Calculated properties

r2SCAN+rVV10 gives HgInPSe in R3m a first-order pressure coefficient of the electronic gap of 39.8 meV/GPa, a calculated hydrostatic deformation potential of the gap (dE_g/dlnV) of -2.45 eV, a calculated aV (lowest direct gap) of -2.45 eV and a modulus of hydrostatic compression of 61.5 GPa.

r2SCAN+rVV10 predicts that C12H10N2O5Pb in Cc has a first-order pressure coefficient of the electronic gap of -175 meV/GPa, a calculated hydrostatic deformation potential of the gap (dE_g/dlnV) of 3.45 eV, a calculated aV (lowest direct gap) of 3.21 eV and a modulus of hydrostatic compression of 19.7 GPa.

r2SCAN predicts that triclinic RbHIF7 in P-1, triclinic has a first-order pressure coefficient of the electronic gap of -21.8 meV/GPa, a calculated hydrostatic deformation potential of the gap (dE_g/dlnV) of 0.37 eV, a calculated aV (lowest direct gap) of 0.25 eV and a modulus of hydrostatic compression of 16.9 GPa.

r2SCAN+U predicts that orthorhombic TiVO4 (titanium vanadium oxide) in C2221, orthorhombic has a first-order pressure coefficient of the electronic gap of -21.0 meV/GPa, a calculated hydrostatic deformation potential of the gap (dE_g/dlnV) of 3.67 eV, a calculated aV (lowest direct gap) of 3.71 eV, a d ln μ/d ln V of the magnetic moment μ of 0.54 and a modulus of hydrostatic compression of 175 GPa.